berndtite (tin disulfide) [P-3m1, No. 164] by DFT (LDA) (remark: doubtful: it relaxed to a cell whose proportions differ from the given one's by over 8%) → volume 21.6 A^3/atom
Fe4CoSn [P4/mmm, No. 123] by DFT (PBEsol) → volume 12.2 A^3/atom
Ta2Ru [P-3m1] by DFT (r2SCAN) → volume 16.3 A^3/atom
TaNbGe [Fmmm, No. 69], -1% strain applied along the [001] axis by DFT (PBEsol) → volume 16.5 A^3/atom